Simulation summary

PBE0-D3(BJ)/SMD//B3LYP-D4 predicts that aqueous-phase Si–F bond scission in Si(OH)<sub>2</sub>F-F by water (aided by HF) (3 added explicit waters, c(etchant) = 1 mol/L, associative path instead of the lowest path located) (remark: this method missed its lab check) has a maximum Gibbs energy rise from the reactants or any minimum to a later transition state at 25 °C of 56.8 kJ/mol. transition-state theory on r²SCAN+rVV10 predicts that the reaction Ti-O + H2O → Ti-OH + H-O of one molecule with one Ti-O bond in glassy SrTiO<sub>3</sub> (one scissile bond of 1.96 Å chosen for a low-energy product, 5 O around the attacked Ti, 2 Ti and 1 Sr around the leaving O at 103° and 121° to the scissile bond) (remark: not checked against measurements; a learned potential made the glass; other bonds change too; the attacked bond doesn't fully break; no tunnelling or back reaction) has a log₁₀ A (pre-exponential factor A in s⁻¹, with zero-point correction, 25 °C) of 14.8, a log₁₀ A (pre-exponential factor A in s⁻¹, with zero-point correction, 400 °C) of 13.8 and a log₁₀ A (pre-exponential factor A in s⁻¹, with zero-point correction, 900 °C) of 13.5. r²SCAN+rVV10 gives one Ne atom in porous low-k organosilicate glass (SiCOH) with two methyl groups per three Si atoms (simulated as Si<sub>27</sub>C<sub>18</sub>O<sub>45</sub>H<sub>54</sub>) (saddle point at a single cell's diffusion bottleneck, whose center is 2.93 Å from the closest atom of the guest-free glass, closest contact d(Ne–H) = 2.93 Å) (remark: the glass is a bond-switching model; what the saddle joins is unconfirmed; a lower path may be missing) a q<sub>Bader</sub>(Ne) of 0.00 e, a max. atomic displ. (host atoms) of 0.02 Å and a glass strain energy of 0.00 eV. r²SCAN + SOC + Boltzmann transport predicts that the Ca-Mg-Pd compound Ca<sub>2</sub>MgPd<sub>2</sub> (Immm) (remark: the same calculation in r2SCAN missed its lab check) has an electrical resistivity due to phonon scattering at 295 K, current along a of 6.15 micro-ohm cm, a ρ<sub>b</sub>(295 K), phonon-limited of 7.32 micro-ohm cm, a phonon-limited electrical resistivity along c at 295 K of 8.88 micro-ohm cm and an average electrical resistivity over crystal directions at 295 K, phonon scattering only of 7.28 micro-ohm cm. DFT-LDA predicts that t-phase Hf<sub>0.5</sub>Zr<sub>0.5</sub>O<sub>2</sub> (P42/nmc) with 6.25% La (cation-site basis) and 1.56% compensating O vacancies (O-site basis) (+1% biaxial strain relative to the polar phase's (111) plane, lowest-energy orientation for this phase, one Hf<sub>15</sub>Zr<sub>15</sub>La<sub>2</sub>O<sub>63</sub> SQS cell) (remark: the same calculation in r2SCAN+rVV10 missed its lab check; the tetragonal cell is distorted, and is tetragonal only on average) has a direction-averaged clamped-strain static permittivity of 35.4, a zero-frequency out-of-plane permittivity, strain-clamped, with the fourfold axis roughly 55° from the film normal of 27.8, a lowest principal static dielectric constant at constant strain of 22.4, an ε<sub>2</sub>^S (static, ε<sub>1</sub>^S ≤ ε<sub>2</sub>^S ≤ ε<sub>3</sub>^S, principal values) of 34.5 and an ε<sub>max</sub>^S (static, largest principal value) of 49.2. r²SCAN on r²SCAN+rVV10 geometries predicts that a C atom (in C6H15O3Si; bonded to 3 H and C; one of 3 alike) of reacted Si(OEt)4 (split into C6H15O3Si (on O) and C2H5O (on Si)) on dried amorphous SiO<sub>2</sub> substrate with exposed, strained silicon sites and 1.4 × 10¹⁴ free OH groups per cm² (at a coverage of 0.69/nm²) (remark: one small patch, and a learned potential made the glass; the surface is metastable, as it has a lower form; other products may be lower) has a C Bader charge (ground state) of 0.11 e, a Bader charge on C in the core-hole state, including the charge of the hole of -1.13 e, a ΔN<sub>Bader</sub> of the adsorbate (core-hole state minus ground state, overestimates charge transfer) of 0.06 and a full span of initial-state C 1s XPS shifts within the set of like atoms (highest − lowest) of 0.29 eV. rev-vdW-DF2 on r²SCAN+rVV10 geometries gives an isolated Ir atom on unsupported graphene with a carbon divacancy (remark: the same calculation in r2SCAN+rVV10 missed its lab check) an E<sub>ads</sub> at the most favorable site, referenced to the isolated atom, positive for binding of 8.36 eV, a relative energy of the permeation transition state (reference: isolated atom) of -7.59 eV, a relative energy of the deepest site (zero: adatom on pristine sheet) of -6.86 eV and an E<sub>TS</sub> for penetration vs. adatom on the pristine sheet of -6.09 eV. r²SCAN predicts that an interstitial B at the Σ5 symmetric tilt grain boundary (210)[001] in NiSi<sub>2</sub> with the fluorite (CaF2) structure (one impurity atom per 1.30 nm²) (remark: not checked against measurements; the fracture surfaces are metastable; the cut leaves faces that lie above the crystal's plain ones) has a Rice-Wang change in cleavage work per impurity atom (negative when embrittling), impurity left in place on cleavage of 0.40 eV, a ΔW<sub>sep</sub> (solute at its as-cleaved surface site) of 0.05 J m⁻² and a free-surface segregation energy from an interstitial site in bulk NiSi<sub>2</sub> (negative if bound), solute left where the cleavage finds it of -3.27 eV. r²SCAN on r²SCAN+rVV10 geometries predicts that a surface Hf atom (bonded to 7 O, and to F of the adsorbate; 1.9 Å below the adsorbate-free surface's top heavy atom) beside intact adsorbed WF6 on hydroxylated m-HfO<sub>2</sub>(-111) with terminal and bridging OH coverages of 2.3 and 2.3 nm⁻² (at a coverage of 0.76/nm²) has a Hf Bader charge (ground state) of 2.68 e and a Bader charge on Hf in the core-hole state, including the charge of the hole of 2.84 e. r²SCAN gives Br interstitial migration in indium gallium zinc oxide (P2/m) (with its cations ordered, path: the lowest for long-range travel along one line, charge +1) (remark: a rival form or path lies close; not checked against measurements) a lowest principal value of the migration dipole tensor, P<sub>saddle</sub> − ⟨P<sub>ground</sub>⟩ with the ground state averaged over its orientations (positive when it dilates the lattice) of -15.4 eV, an intermediate principal value of the saddle-point elastic dipole tensor relative to the orientation-averaged ground state (positive = expansive) of -2.6 eV and a max. principal value of the migration dipole tensor, transition state minus orientational average of the ground state (> 0 for expansion) of 5.7 eV. r²SCAN gives an O atom (bonded to 3 Ga; 3.72 Å from the defect) at an O vacancy (charge +2; the missing O was bonded to 3 Ga; nearest metals Ga at 2.4 Å, Ga at 2.4 Å, Ga at 3.0 Å, Ga at 3.2 Å and Ga at 3.5 Å) in non-crystalline Ga<sub>2</sub>O<sub>3</sub> (remark: such values missed their lab check; a learned potential made the glass; includes a lasting rearrangement of the glass) a C_Q (e²qQ/h) of ¹⁷O of 5.34 MHz and an electric-field-gradient (EFG) asymmetry η of 0.75. HSE gives a defect pair of an Al dopant on a Ga site and a native N interstitial in wurtzite gallium mononitride (defect charge +1, total spin 1, approximate point group Cs) (remark: such values missed their lab check; not corrected for spin contamination; values under 150 MHz may be the supercell's) a spin-spin contribution to the zero-field splitting D of 17937 MHz and a magnitude of the spin-spin contribution to the fine-structure parameter E of 27 MHz. DD-r²SCAN predicts that a La vacancy in hexagonal lanthanum sesquioxide (spin-polarized, total moment 1 μB at charge state -2 and 0 μB at charge state -3) (remark: one charge is never the lowest (negative U); such values missed their lab check) has an effective mode energy in charge state -2, one-dimensional -2/-3 configuration coordinate of 22 meV, a ΔE<sub>rel</sub> at q = -3, initial geometry q = -2 of 1.42 eV, a Huang–Rhys factor S for relaxation in charge state -3 from the geometry of charge state -2 of 50, an effective mode energy in charge state -3, one-dimensional -2/-3 configuration coordinate of 25 meV and a luminescence band width at 0 K for capture of an electron by the defect with charge -2 of 0.53 eV. detailed balance with unit sticking on RPBE//rev-vdW-DF2 predicts that the Mo<sub>2</sub>N(001) slab (β phase, Mo/N termination) with C<sub>2</sub>H<sub>2</sub> adsorbed (remark: the same calculation in rev-vdW-DF2 missed its lab check on binding energies) has a log10 k<sub>des</sub>(200 °C) in s⁻¹ of -3.7, a log10 k<sub>des</sub>(300 °C) in s⁻¹ of -0.2 and a log10 k<sub>des</sub>(400 °C) in s⁻¹ of 2.3. RPBE on rescaled r²SCAN geometries predicts that B trapped at a vacancy of Si in RhSi (Pnma) (B next to 6 Rh and 2 Si, including the vacancy's formation, B taken from B2H6 with release of H2, removed Si referred to the pure element) (remark: not checked against measurements) has a solution energy without ZPE correction of 2.08 eV and a solution energy with zero-point vibrational energy (ZPVE) evaluated at the r2SCAN level of 1.71 eV. r²SCAN gives an O atom (bonded to 3 In; 3.06 Å from the defect) at an O vacancy holding one H (charge -1; as H on metal; the missing O was bonded to 4 In; nearest metals In at 2.2 Å, In at 2.2 Å, In at 2.2 Å, In at 2.3 Å and In at 3.6 Å) in amorphous In-Ga-Zn oxide (In:Ga:Zn = 10:1:1) (remark: not checked against measurements; a learned potential made the glass; it may ionize in a larger cell; metals trap two of the electrons, and in HSE06 such forms are almost never as stable as charge +1; without the cell's charged background, about 0.2 eV higher per unit of positive charge; with the core hole its sign may differ) an O 1s XPS binding energy shift (initial-state approximation) referenced to the mean of all O sites in the defect-free film of -0.24 eV and a ΔE<sub>B</sub>(O 1s, initial state) with respect to the same site in the defect-free cell of -0.09 eV.